Calculated properties

We ran DFT (LDA) on a neutral Si vacancy (V_Si) (site 3 of 6) in Si6CGe5 (P3m1, #156) (36-atom cell, from the pure elements) (remark: doubtful: it includes the strain energy of another functional's geometry) and found that its formation energy is 2.63 eV.
When a neutral Mo vacancy (site 3 of 3) in Mo3ReS8 (Pmm2) (24-atom cell, from the pure elements) is calculated with rev-vdW-DF2, the formation energy is 6.36 eV.
We ran PET-OMAD-S (machine-learned potential) on a neutral Be vacancy in BeTiCTe (R3m) (28-atom cell, from the pure elements) and found that its formation energy is 0.27 eV.
When a neutral O vacancy (next to 1 Pb) in Sr2PbO4 (Pbam) (28-atom cell, from the pure elements) is calculated with DFT-PBEsol, the formation energy is 2.97 eV.